DFT results

LDA gives Cu2GeTe3 [Imm2, orthorhombic] (uniaxial strain ∥ [001]: +1%, transverse dimensions constant) a density of states within about 0.2 eV of the Fermi level of 0.187 states/eV per atom.

LAK predicts that TiRuAl5 [P4/mmm] (-2% biaxial strain in the (001) plane) has a density of states within about 0.2 eV of the Fermi level of 0.343 states/eV per atom.

PBEsol gives PrCuO3 [R-3c, rhombohedral] (sheared by +2.25% between the [11-20] and [0001] axes) a density of states within about 0.2 eV of the Fermi level of 1.584 states/eV per atom, a spin polarisation near the Fermi level of 75.12 %, a largest spin moment on one atom of 1.503 μB, an energy relative to the unstrained cell of 0.962 meV/atom and a shear stress of 1.233 GPa.

r2SCAN gives Mn2B [I4/mcm] a density of states within about 0.2 eV of the Fermi level of 0.789 states/eV per atom.